Simulation summary

At the B3LYP-D4/C-PCM level, the second intermediate in the aqueous cleavage of the Si-O bond of Si(OCH3)2(CH2OC(O)(C(CH3)(=CH2)))-OCH3 by acid hydrolysis with H3O⁺ (3 further explicit waters, etchant at 1 mol/L, associative path; at this point: adduct) shows an internuclear distance of the scissile Si–O bond to the leaving group of 1.931 angstrom.

At the ωB97X-D3(BJ) level, the gas-phase reaction Si(CH3)3(NHSi(CH3)3) + B(OH)(OSiH3)2 → Si(CH3)3(OB(OSiH3)2) + Si(CH3)3(NH2) (second reactant: a molecular model of boron's hydroxyl; surface modeled: silica) shows a new Si–O bond length in the first product of 1.68 angstrom, a BO_Mayer(Si–O) of the new bond in product 1 of 1.01, a reaction-centre Si charge in the first product by Hirshfeld partitioning of 0.46 e, a length of the newly formed H–N bond in the second product of 1.01 angstrom and a MBO(H–N) for the new bond in the second product of 0.95.

At the B3LYP-D4/C-PCM level, the first intermediate in the aqueous cleavage of the Si-O bond of Si(NHSiH3)(OSiH3)(OH)-OSiH3 (a cluster model of silicon oxynitride) by water (helped by H3PO4) (3 further explicit waters, etchant at 1 mol/L, associative path; at this point: adduct) shows an internuclear distance of the scissile Si–O bond to the leaving group of 1.638 angstrom.

According to B3LYP-D4/C-PCM, the intermediate in the aqueous cleavage of the Si-O bond of Si(CH(CH3)2)(OH)2-OSiH3 (a cluster model of a low-k film or a silane's monolayer) by acid hydrolysis with H3O⁺ (3 further explicit waters, etchant at 1 mol/L, associative path; at this point: adduct) has an internuclear distance of the scissile Si–O bond to the leaving group of 1.828 angstrom.

According to B3LYP-D4/C-PCM, the first intermediate in the aqueous cleavage of the Si-O bond of Si(OSiH3)F2-OSiH3 (a cluster model of SiO2) by water (helped by NH4⁺) (3 further explicit waters, etchant at 1 mol/L, associative path; at this point: adduct) has an internuclear distance of the scissile Si–O bond to the leaving group of 1.644 angstrom.

At the B3LYP-D4/C-PCM level, the first transition state in the aqueous cleavage of the Si-O bond of SiF2-O in the ring SiF2O(SiH2O)2 (a cluster model of strained SiO2) by OH⁻ (3 further explicit waters, etchant at 1 mol/L, associative path; at this point: Si-O forms and H transfer) shows an internuclear distance of the scissile Si–O bond to the leaving group of 1.612 angstrom, an imaginary-mode frequency νi (magnitude) of 667 cm-1, a silicon–oxygen separation along the forming bond of 2.926 angstrom and an attack angle relative to the bond to the leaving group of 75 degrees.

According to B3LYP-D4/C-PCM, the first intermediate in the aqueous cleavage of the Si-O bond of SiF3-OSi(OH)F2 (a cluster model of SiO2) by HF with H3O⁺ (3 further explicit waters, etchant at 1 mol/L, its parts already together, associative path; at this point: adduct) has an internuclear distance of the scissile Si–O bond to the leaving group of 1.657 angstrom.

According to B3LYP-D4/C-PCM, the third intermediate in the aqueous cleavage of the Si-O bond of SiF3-OB(OH)3⁻ (a cluster model of borosilicate glass) by H3PO4 (3 further explicit waters, etchant at 1 mol/L, associative path; at this point: adduct) has an internuclear distance of the scissile Si–O bond to the leaving group of 1.816 angstrom.

According to B3LYP-D4/C-PCM, the third transition state in the aqueous cleavage of the Si-O bond of Si(OH)3-OSi(OH)F2 (a cluster model of SiO2) by acid hydrolysis with H3O⁺ (3 further explicit waters, etchant at 1 mol/L, associative path; at this point: Si-O breaks and H transfer) has an internuclear distance of the scissile Si–O bond to the leaving group of 2.170 angstrom and an imaginary-mode frequency νi (magnitude) of 169 cm-1.

According to B3LYP-D4/C-PCM, TS1 for Si-O cleavage of Si(OSiH₃)₃-OSiH₃ (SiO₂ cluster model) by HF + H₃O⁺ in aqueous solution (3 further explicit waters, etchant at 1 mol/L, its parts already together, associative path; at this point: Si-F forms and 2 H transfers) has an internuclear distance of the scissile Si–O bond to the leaving group of 1.718 angstrom, an imaginary-mode frequency νi (magnitude) of 187 cm-1, a silicon–fluorine separation along the forming bond of 2.125 angstrom and an attack angle relative to the bond to the leaving group of 179 degrees.

According to ωB97X-D3(BJ), the gas-phase reaction Si(OCH3)3(CH2CH2CH3) + Si(OH)2(OSiH3)2 → Si(OCH3)2(CH2CH2CH3)(OSi(OH)(OSiH3)2) + CH3OH (second reactant: a molecular model of a geminal silanol; surface modeled: silica) has a new Si–O bond length in the first product of 1.64 angstrom, a BO_Mayer(Si–O) of the new bond in product 1 of 1.14, a reaction-centre Si charge in the first product by Hirshfeld partitioning of 0.53 e, a length of the newly formed H–O bond in the second product of 0.96 angstrom and a MBO(H–O) for the new bond in the second product of 0.98.

According to B3LYP-D4/C-PCM, the first intermediate in the aqueous cleavage of the Si-O bond of SiF3-OSi(OH)3 (a cluster model of SiO2) by HF with acetic acid (3 further explicit waters, etchant at 1 mol/L, its parts already together, associative path; at this point: adduct) has an internuclear distance of the scissile Si–O bond to the leaving group of 1.641 angstrom.

At the B3LYP-D4/C-PCM level, the second intermediate in the aqueous cleavage of the Si-O bond of Si(OSiH3)(OH)2-OSiH3 (a cluster model of SiO2) by water (helped by H3PO4) (3 further explicit waters, etchant at 1 mol/L, associative path; at this point: adduct) shows an internuclear distance of the scissile Si–O bond to the leaving group of 1.794 angstrom.

At the B3LYP-D4/C-PCM level, the third transition state in the aqueous cleavage of the Si-O bond of Si(OH)3-OSiH3 (a cluster model of SiO2) by water (helped by H2SO4) (3 further explicit waters, etchant at 1 mol/L, its parts already together, associative path; at this point: Si-O breaks) shows an internuclear distance of the scissile Si–O bond to the leaving group of 2.162 angstrom and an imaginary-mode frequency νi (magnitude) of 105 cm-1.

According to B3LYP-D4/C-PCM, the second intermediate in the aqueous cleavage of the Si-O bond of Si(OH)2F-OSi(OH)3 (a cluster model of SiO2) by water (helped by F⁻) (3 further explicit waters, etchant at 1 mol/L, associative path; at this point: adduct) has an internuclear distance of the scissile Si–O bond to the leaving group of 1.657 angstrom.

According to B3LYP-D4/C-PCM, the third transition state in the aqueous cleavage of the Si-O bond of SiF3-OB(OH)3⁻ (a cluster model of borosilicate glass) by H3PO4 (3 further explicit waters, etchant at 1 mol/L, associative path; at this point: Si-O forms) has an internuclear distance of the scissile Si–O bond to the leaving group of 1.786 angstrom, an imaginary-mode frequency νi (magnitude) of 76 cm-1, a silicon–oxygen separation along the forming bond of 3.123 angstrom and an attack angle relative to the bond to the leaving group of 81 degrees.

At the B3LYP-D4/C-PCM level, the first transition state in the aqueous cleavage of the Si-O bond of Si(CH2SiH3)(OH)2-OSiH3 (a cluster model of a low-k film or a silane's monolayer) by H3PO4 (3 further explicit waters, etchant at 1 mol/L, associative path; at this point: Si-O forms) shows an internuclear distance of the scissile Si–O bond to the leaving group of 1.695 angstrom, an imaginary-mode frequency νi (magnitude) of 83 cm-1, a silicon–oxygen separation along the forming bond of 2.215 angstrom and an attack angle relative to the bond to the leaving group of 176 degrees.

At the B3LYP-D4/C-PCM level, the SiF₃-OSiH₃ cluster model of SiO₂ at the first transition state of silicon–oxygen bond scission by H₂F₃⁻ in water (3 further explicit waters, etchant at 1 mol/L, associative path; at this point: Si-F forms) shows an internuclear distance of the scissile Si–O bond to the leaving group of 1.593 angstrom, an imaginary-mode frequency νi (magnitude) of 47 cm-1, a silicon–fluorine separation along the forming bond of 2.355 angstrom and an attack angle relative to the bond to the leaving group of 82 degrees.

According to B3LYP-D4/C-PCM, the first-formed intermediate in the aqueous reaction of H₂F₃⁻ with the SiO₂ model cluster Si(OH)F₂-OSiH₃ that breaks the silicon–oxygen bond (3 further explicit waters, etchant at 1 mol/L, associative path; at this point: adduct) has an internuclear distance of the scissile Si–O bond to the leaving group of 1.679 angstrom.

According to PBE0-D3(BJ), gaseous Si(OEt)4 has an interatomic distance between the central silicon atom and the oxygen atom of the ligand of 1.626 angstrom, an intrinsic atomic orbital partial charge on the central silicon of 1.79 e and a QTAIM atomic charge q(Si) at the central atom of 3.27 e.

At the B3LYP-D4/C-PCM level, the third transition state in the aqueous cleavage of the Si-O bond of Si(OSiH3)F2-OSiH3 (a cluster model of SiO2) by water (helped by H3PO4) (3 further explicit waters, etchant at 1 mol/L, associative path; at this point: H transfer) shows an internuclear distance of the scissile Si–O bond to the leaving group of 1.828 angstrom and an imaginary-mode frequency νi (magnitude) of 571 cm-1.

According to B3LYP-D4/C-PCM, the third intermediate in the aqueous cleavage of the Si-O bond of Si(OH)F2-OSiH3 (a cluster model of SiO2) by HF2⁻ (2 further explicit waters, etchant at 1 mol/L, associative path; at this point: adduct) has an internuclear distance of the scissile Si–O bond to the leaving group of 1.970 angstrom.

According to B3LYP-D4/C-PCM, the third transition state in the aqueous cleavage of the Si-O bond of Si(OSiH3)3-OH (a cluster model of SiO2) by NH2OH (by its O) (3 further explicit waters, etchant at 1 mol/L, associative path; at this point: Si-O breaks) has an internuclear distance of the scissile Si–O bond to the leaving group of 2.279 angstrom and an imaginary-mode frequency νi (magnitude) of 97 cm-1.

According to B3LYP-D4/C-PCM, the fourth transition state in the aqueous cleavage of the Si-O bond of Si(OH)F2-OSiH3 (a cluster model of SiO2) by HF2⁻ (2 further explicit waters, etchant at 1 mol/L, associative path; at this point: Si-O breaks) has an internuclear distance of the scissile Si–O bond to the leaving group of 2.836 angstrom and an imaginary-mode frequency νi (magnitude) of 65 cm-1.

At the B3LYP-D4/C-PCM level, the third intermediate in the aqueous cleavage of the Si-O bond of Si(OH)3-OTi(OH)3 (a cluster model of a silicate of Ti) by HF with H3O⁺ (3 further explicit waters, etchant at 1 mol/L, its parts already together, associative path; at this point: adduct) shows an internuclear distance of the scissile Si–O bond to the leaving group of 1.696 angstrom, a length of the new Si-F bond of 1.712 angstrom and an angle θ between the newly formed bond and the bond to the leaving group (LG) of 93 degrees.

At the ωB97X-D3(BJ) level, an intermediate of the gas-phase reaction Hf(CH3O)(MeCp)2(CH3) + Si(NH2)4 → Hf(MeCp)2(CH3)(NH2) + Si(NH2)3(OCH3) (singlet, with both the old and the new bonds; second reactant: a molecular model of an amino group; surface modeled: silicon nitride) shows a Si–O distance (bond formed in the reaction) of 1.93 angstrom and a Mayer bond order of the new Si–O bond made by the reaction of 0.49.

At the B3LYP-D4/C-PCM level, the intermediate in the aqueous cleavage of the Si-O bond of Si(OH)3-OTi(OH)3 (a cluster model of a silicate of Ti) by water (3 further explicit waters, in pure water, associative path; at this point: adduct) shows an internuclear distance of the scissile Si–O bond to the leaving group of 1.783 angstrom.

At the B3LYP-D4/C-PCM level, the second intermediate in the aqueous cleavage of the Si-O bond of Si(OH)2F-OSi(OH)3 (a cluster model of SiO2) by HF with acetic acid (3 further explicit waters, etchant at 1 mol/L, its parts already together, associative path; at this point: adduct) shows an internuclear distance of the scissile Si–O bond to the leaving group of 1.901 angstrom.

At the B3LYP-D4/C-PCM level, the first intermediate in the aqueous cleavage of the Si-O bond of SiF2-O in the ring SiF2O(SiH2O)3 (a cluster model of SiO2) by acid hydrolysis with H3O⁺ (3 further explicit waters, etchant at 1 mol/L, associative path; at this point: adduct) shows an internuclear distance of the scissile Si–O bond to the leaving group of 1.664 angstrom.

According to B3LYP-D4/C-PCM, the first transition state in the aqueous cleavage of the Si-O bond of Si(OH)3-OSi(OH)3 (a cluster model of SiO2) by water (2 further explicit waters, in pure water, associative path; at this point: Si-O forms) has an internuclear distance of the scissile Si–O bond to the leaving group of 1.639 angstrom, an imaginary-mode frequency νi (magnitude) of 148 cm-1, a silicon–oxygen separation along the forming bond of 2.248 angstrom and an attack angle relative to the bond to the leaving group of 85 degrees.

According to B3LYP-D4/C-PCM, the first transition state in the aqueous cleavage of the Si-O bond of Si(OH)2F-OSiH3 (a cluster model of SiO2) by HF with H3PO4 (3 further explicit waters, etchant at 1 mol/L, its parts already together, associative path; at this point: Si-F forms) has an internuclear distance of the scissile Si–O bond to the leaving group of 1.613 angstrom, an imaginary-mode frequency νi (magnitude) of 159 cm-1, a silicon–fluorine separation along the forming bond of 2.352 angstrom and an attack angle relative to the bond to the leaving group of 82 degrees.

At the B3LYP-D4/C-PCM level, the second intermediate in the aqueous cleavage of the Si-O bond of SiF3-OSiH3 (a cluster model of SiO2) by F⁻ (3 further explicit waters, etchant at 1 mol/L, associative path; at this point: adduct) shows an internuclear distance of the scissile Si–O bond to the leaving group of 1.738 angstrom.